When InGaAl2O6 (space group Cm) (+1% biaxial strain in the (001) plane, other dimensions held) is calculated with MACE-MPA-0 (machine-learned potential), the elastic strain energy is 2.147 meV atom⁻¹ and the average of the two in-plane principal stresses (tension taken as positive) is 3.037 GPa.
When LaFeS3 (space group R3m) is calculated with PBE, the total magnetic moment per atom is 0.0 μB per atom.
We ran PBE on NbWO4 (space group I-4m2) (remark: doubtful: it includes the strain energy of another functional's geometry) and found that its formation energy from the elements is -2.1 eV per atom.
We ran HSE06 on ScAlP2 (space group P3m1, trigonal) and found that its computed band gap Eg is 2.5 eV.